{"formula": "the gas-phase dissociation C5Me5H → C9H13 (SMILES CC1=C(C)C(C)=C(C)[CH]1) + CH3", "case": "parent molecule: pentamethylcyclopentadiene", "xc": "PBE0-D3(BJ)//ωB97X-D3(BJ)", "remark": "not checked against measurements", "bond dissociation energy at 0 K [eV]": 2.76}
{"formula": "aminated m-HfO2(001) surface with 3.8 bridging NH2 and 3.8 bridging OH groups per nm², following uptake of 7.6 HCl molecules per nm²", "case": "1.05 nm² slab cell", "xc": "RPBE//r²SCAN+rVV10", "remark": "a rebuilt layer, which a real surface needn't reach; the starting surface has a lower form", "shift of the vacuum level from the unmodified surface (against the potential deep in the slab) [eV]": 0.53}
{"formula": "gas-phase reaction PH2Me → PH2 + Me", "xc": "ωB97M(2)//PBE0-D3(BJ)", "bond dissociation enthalpy at 298 K [kJ/mol]": 305.2}
{"formula": "ruthenium (Ru)", "sg": "P63/mmc, no. 194", "case": "Os solute atom at an Ru lattice site, coherent TB on (10-12),", "xc": "RPBE on r²SCAN geometries", "remark": "not checked against measurements", "segregation energy (on the tighter site in the fault plane, negative if bound) [eV]": 0.004}
{"formula": "bare Mo(110)", "case": "N atom (in C6H6N; bonded to H and C, and to 2 Mo of the surface) of the adsorbed product of the step aniline → NHPh* + H* (aniline dissociates at a bond to H), coverage 0.89 per nm²", "xc": "RPBE ΔSCF on r²SCAN+rVV10 geometries", "remark": "its lab check passed, but had no case like this; the product may have lower forms", "core-level N 1s binding energy (from the Fermi level, calibrated to one measured line) [eV]": 398.50}
{"formula": "O3 on the Ge(100)-(2×1):H surface, one H on every dimer atom", "case": "coverage 0.78 per nm², reacted: O3H (with H from the surface, on Ge)", "xc": "r²SCAN+rVV10", "remark": "not checked against measurements; other products may be lower", "reactive adsorption energy from the gas (negative if exothermic) [eV]": -2.84}
{"formula": "pristine α-Al2O3(0001)", "case": "O atom (bonded to H and O, and to Al of the surface) of intact adsorbed H2O2, adsorption density 0.73 nm⁻²", "xc": "r²SCAN ΔSCF on r²SCAN+rVV10 geometries", "remark": "not checked against measurements", "initial-state part of the O 1s shift (relative to O bonded to H and O in gaseous H2O2) [eV]": 1.82}
{"formula": "low-density amorphous InGaZnO4 (5.53 g/cm³)", "case": "O atom (bonded to 1 In, 1 Ga and 2 Zn; 2.57 Å from the defect) at an O vacancy (charge 0; the missing O was bonded to 3 In and 1 Zn; nearest metals In at 1.7 Å, Zn at 2.0 Å, In at 2.5 Å, In at 2.9 Å and In at 2.9 Å)", "xc": "r2SCAN meta-GGA", "remark": "such values missed their lab check; a learned potential made the glass", "quadrupole coupling C_Q of ¹⁷O [MHz]": -3.00, "field-gradient asymmetry η": 0.72}
{"formula": "alpha-quartz SiO2", "sg": "P3221", "case": "B on Si's site next to P on Si's site, charge -1, spin 1/2, about C1 symmetry, nucleus: Si with 4 O at 1.60 to 1.63 Å, 3.13 Å from the atom with the most spin", "xc": "HSE06 hybrid DFT", "remark": "this charge is never the stable one", "net spin on the atom (in its Voronoi cell) [electrons]": 0.009, "net s spin on the atom (in its PAW sphere) [electrons]": 0.001, "net p spin on the atom (in its PAW sphere) [electrons]": 0.003, "net d spin on the atom (in its PAW sphere) [electrons]": 0.004}
{"formula": "OH/H-terminated Si(100)-(2×1) (one of each per dimer, all OH on the same side of the dimer row)", "case": "surface Si atom (bonded to H and 2 Si, and to C of the adsorbate; 1.4 Å below the adsorbate-free surface's top heavy atom) beside reacted acetic acid (inserted into a surface Si-Si bond), adsorption density 0.85 nm⁻²", "xc": "PBEsol ΔSCF on r²SCAN+rVV10 geometries", "remark": "other products may be lower", "core-level Si 2p3/2 binding energy (from the vacuum level of the adsorbate-free surface, calibrated to one measured line) [eV]": 104.09, "core-level Si 2p3/2 binding-energy shift (relative to the substrate's own line) [eV]": 0.38}
{"formula": "amorphous In-Ga-Zn oxide (In:Ga:Zn = 2:3:1)", "case": "O atom (neighbours Ga at 1.85 Å (which has 4 O), Ga at 2.01 Å (5 O), In at 2.15 Å (6 O); 2.48 Å from the defect) at an O vacancy holding one H (charge 0; as H on metal; the missing O was bonded to 1 In and 2 Ga; nearest metals In at 1.8 Å, Ga at 1.9 Å, Ga at 2.4 Å, Zn at 2.8 Å and In at 3.0 Å)", "xc": "HSE06 on r²SCAN geometries", "remark": "a learned potential made the glass; this form is never the stable one in HSE06", "net s spin on the atom (in its PAW sphere) [electrons]": 0.003, "net p spin on the atom (in its PAW sphere) [electrons]": 0.036}
{"formula": "RuZn3", "sg": "I4/mmm, no. 139", "xc": "rev-vdW-DF2", "highest phonon frequency, without LO-TO splitting [cm-1]": 261, "zero-point energy [eV/atom]": 0.028, "vibrational entropy at 298 K per mole of formula units [J/(mol K)]": 139.4}
{"formula": "polar orthorhombic (Pca2_1) ZrO2, Gd on 6.25% of cation sites, Sc on 6.25% of cation sites, compensating O vacancies on 3.12% of O sites", "case": "fully relaxed, single Zr28Gd2Sc2O62 SQS", "xc": "r2SCAN meta-GGA", "remark": "not checked against measurements; a more distorted form of the stress-free polar phase is lower", "Hill bulk modulus [GPa]": 199, "Hill shear modulus [GPa]": 89}
{"formula": "MnP-type NiSi(010)/3.5 N atoms per nm²/MnP-type NiSi(010) junction", "case": "bottom layer named first, in-plane close-packed directions parallel", "xc": "RPBE", "remark": "the same calculation in r2SCAN missed its lab check; an idealized interface; the parted faces rebuild", "work of separation (at the weakest cut) [J/m²]": 2.08}
{"formula": "beta-Si3N4", "sg": "P63/m", "case": "Mg on Si's site next to a vacancy of N, charge 0, spin 1/2, on the N site with 3 Si at a mean 1.73 Å, about Cs symmetry, nucleus: Mg with 3 N at 1.93 to 1.94 Å, part of the defect, 3.2 Å from the atom with the most spin", "xc": "DD-PBE0 on HSE06 geometries", "remark": "this charge is never the stable one", "quadrupole coupling eQVzz/h of ²⁵Mg [MHz]": 22.8, "net spin on the atom (in its Voronoi cell) [electrons]": 0.120}
{"formula": "bixbyite indium(III) oxide", "sg": "Ia-3, no. 206", "case": "hydrogen at an interstitial site next to fluorine at an interstitial site, charge 0, C1 symmetry, local vibrational mode: the 6th highest of 6, mostly of atoms other than the defect's H and F", "xc": "r2SCAN meta-GGA", "remark": "its lab check passed, but had no case like this; may lie within the host's longitudinal optical band", "harmonic wavenumber [cm-1]": 635}
{"formula": "the reaction CH3C(CH2)OH* → CH3C(CH)OH* + H* on Cu(111)", "xc": "r²SCAN+rVV10//rev-vdW-DF2", "remark": "not checked against measurements", "reaction energy (each species adsorbed separately) [eV]": 0.31}
{"formula": "wurtzite-structure AlN containing 8.33 at.% magnesium and 8.33 at.% germanium relative to total cations", "case": "fully relaxed, single Al40Mg4Ge4N48 SQS", "xc": "HSE06 hybrid DFT", "remark": "the same calculation in r2SCAN+rVV10 missed its lab check", "optical permittivity perpendicular to c": 4.23, "optical permittivity along c": 4.41}
{"formula": "ferroelectric lithium tantalate", "case": "germanium replacing lithium", "xc": "r2SCAN meta-GGA", "distance from the Ge atom to its nearest neighbour, O (charge +3) [Å]": 1.88, "displacement of the Ge atom from the lattice site (charge +3) [Å]": 0.20, "distance from the Ge atom to its nearest neighbour, O (charge +1) [Å]": 2.18, "displacement of the Ge atom from the lattice site (charge +1) [Å]": 0.13}
{"formula": "gas-phase reaction Sn(hmds)2 + NH3 → Sn(NH2)(hmds) + SiMe3(NHSiMe3)", "case": "hmds: bis(trimethylsilyl)amido", "xc": "ωB97M-V//PBE0-D3(BJ)", "remark": "not checked against measurements; the barrier from the reactants' complex may be much higher", "activation enthalpy at 298 K (one step, from separated reactants) [kJ/mol]": 8.8, "Gibbs energy of activation at 298 K and 1 bar (one step, from separated reactants) [kJ/mol]": 57, "Gibbs energy of activation at 500 K and 1 bar (one step, from separated reactants) [kJ/mol]": 90, "Gibbs energy of activation at 700 K and 1 bar (one step, from separated reactants) [kJ/mol]": 123}
{"formula": "OH-terminated amorphous Ta2O5 (4.7 OH nm⁻²)", "case": "HfCl4 adsorbed on a full inhibitor layer of trimethoxy(propyl)silane (bound by Si(nPr)(OMe)3 + H* → SiC5H13O2* + CH4O; 1.6 per nm²), less one molecule per cell,, in-plane cell area 1.27 nm²", "xc": "HSE06-D3(BJ)//r²SCAN+rVV10", "remark": "not checked against measurements; one patch of a glass that a learned potential made; the slab has a lower form", "molecular adsorption energy (negative if bound) [eV]": -1.94}
{"formula": "methylated silica glass (SiCOH) with three Si atoms for every two methyl groups (simulation cell Si27C18O45H54)", "case": "one N2 molecule, bottleneck geometry for a single cell: centre to nearest atom of the empty glass 2 Å, shortest guest–glass separation N···H 2.61 Å", "xc": "rev-vdW-DF2 on r²SCAN+rVV10 geometries", "remark": "not checked against measurements; the glass is a bond-switching model; the top is approximate, as no saddle converged", "barrier to permeation (highest point of the easiest path through the glass, relative to the free gas) [eV]": 0.05, "barrier to diffusion (highest point of the easiest path through the glass, relative to the lowest site) [eV]": 0.30}
{"formula": "amorphous multicomponent oxide with In, Ga and Zn cations in a mole ratio of 3:1:2", "case": "O atom (bonded to 3 In and 1 Zn; 3.19 Å from the defect) at an O vacancy holding one H (charge -1; as H on metal; the missing O was bonded to 3 In and 1 Zn; nearest metals In at 1.7 Å, In at 2.1 Å, In at 2.5 Å, In at 2.7 Å and Zn at 3.7 Å)", "xc": "r2SCAN meta-GGA", "remark": "not checked against measurements; a learned potential made the glass; it may ionize in a larger cell; metals trap two of the electrons, and in HSE06 such forms are almost never as stable as charge +1; without the cell's charged background, about 0.2 eV higher per unit of positive charge; with the core hole its sign may differ", "initial-state O 1s binding-energy shift (relative to its element's mean in the defect-free film) [eV]": -0.21, "initial-state O 1s binding-energy shift (relative to the same atom without the defect) [eV]": -0.07}
{"formula": "an interstitial O2 molecule in amorphous In-Ga-Zn oxide (In:Ga:Zn = 1:1:2)", "case": "at a site beside a void where it rests at charge 0 as a triplet O2 molecule, with O bonded to no metal, and O bonded to no metal", "xc": "DD-PBE0", "remark": "a learned potential made the glass; not checked against measurements, and a related check on crystals missed; one site in one model; includes a lasting rearrangement of the glass", "transition level below conduction band (0/-2) [eV]": 1.34, "transition level below conduction band (0/-1) [eV]": 1.14, "transition level below conduction band (-1/-2) [eV]": 1.53}